With QSGW, we obtain for Li2H6PtO6 [P-3] (-1.5% biaxial strain in the (0001) plane) a calculated band gap of 6.55 eV. With DFT-r2SCAN, we obtain for ScInTeS5 [P1] a calculated smallest direct gap of 2.040 eV. Calculations on RbTl2TaO4 [Cm] with DFT-PBEsol yield a mean electron mass of 0.76 m_e. With OFR2, we obtain for tetragonal Fr2LuAgI5Br [#107] a hole mass (harmonic mean over directions) of 0.555 m_e and an energy of mixing from Fr2LuAgBr6 and Fr2LuAgI6 in the Fm-3m structure of 4.002 meV/atom. With SevenNet-l3i5 (machine-learned potential), we obtain for tetragonal HfCuGeSi [#129] a lowest optical phonon at the zone centre (negative if imaginary) of 82.80 cm⁻¹. Calculations on orthorhombic MgLa2 [#63] (+1% (001) biaxial strain) with DFT-PBEsol yield a volume of 32.0 Å³/atom. With DFT-PBEsol, we obtain for hexagonal NaLuO2 [#194] (at p = 4 GPa) a lowest optical phonon at the zone centre (negative if imaginary) of 38.75 cm⁻¹, a mean electronic relative permittivity of 3.756, a long-wavelength refractive index (mean over directions) of 1.938 and a birefringence (extraordinary less ordinary index) of -0.264. Calculations on SrAl2O4 [Pnma] with DFT-r2SCAN yield a lowest optical phonon at the zone centre (negative if imaginary) of 101.9 cm⁻¹, a mean electronic relative permittivity of 3.407 and a long-wavelength refractive index (mean over directions) of 1.846. When SrAl2O4 (P21) is measured, the refractive index is 1.649 (at 589 nm, least principal value). Calculations on trigonal Ba3Zr2SnO9 [#164] with DFT-PBEsol (remark: doubtful: two programs disagree under PBEsol) yield a static permittivity of 36.3. Calculations on hexagonal TaHfInC [#187] (lattice parameters set to TaNbInC values) with DFT-HSE06 yield a density of states within about 0.2 eV of the Fermi level of 0.244 states/eV per atom. Calculations on WHfTiO6 [P312] with HISS yield a largest spin moment on one atom of 1.164 μB. Calculations on monoclinic CsRb2Ir3S6 [#8] (-1% (001) biaxial strain) with DFT-HSE06 yield a volume of 21.2 Å³/atom. Calculations on cubic Pt7Al [#225] with DFT-PBEsol (remark: without LO-TO splitting) yield a top optical phonon of 214 cm-1. Calculations on orthorhombic CsAg2Cl3 [#71] with r2SCAN+D3(BJ)-ATM+SOC yield a volume of 27.8 Å³/atom. Calculations on LuZrGe [P4/nmm] with PET-OMAD-S (machine-learned potential) (remark: without LO-TO splitting) yield a top optical phonon of 239 cm-1. With MACE-MPA-0+D3(BJ) (machine-learned potential), we obtain for cubic Ba2GaTaO6 [#225] a shear modulus (Hill average) of 85.20 GPa, a Young's modulus (Hill average) of 216.0 GPa, an elastic constant C11 of 234.9 GPa, an elastic constant C12 of 114.7 GPa, an elastic constant C44 of 107.7 GPa and a Poisson's ratio (Hill average) of 0.267.